First-principles data

| Compound | Symmetry | Functional | Result |
|---|---|---|---|
| InGaAlSb3 | Cm | mBEEF | atomic volume 31.0 A^3/atom |
| Lu$_3$TlC | Pm-3m | DFT (LDA) | lowest Γ-point phonon frequency excluding acoustic modes (imaginary reported as negative) 79.76 cm⁻¹ |